Formula & Case & Theory & Remark & new Si-Br bond length in the product [Å] \\
\hline
slab of Si0.5Ge0.5(100) with OH and H bonded to the Si and Ge atoms of each dimer, respectively, on alternating sides of the row & etch step (*Ge)(*GeH)(*Si)Si(OH) + HBr(g) → (*Ge)(*GeH)(*Si)SiBr + H2O(g) (HBr replacing OH), initial d(Si–O) = 1.66 Å, d(Si–Si) = 2.36 Å, d(Si–Ge) = 2.40 and 2.47 Å at the reacting Si, 1.66 Å bond cleaved, 1.22 nm² supercell & r2SCAN+rVV10 & one random arrangement of the alloy & 2.25 \\
Si(100)-(2×1), with one H on each dimer atom & etch step (*Si)SiBr3 → *SiBr + SiBr2(g) (SiBr2 leaving; once the site has reacted with 2 HBr), 1.18 nm² cell & r2SCAN+rVV10 & may include the relief of strain in an etched pit & 2.29 \\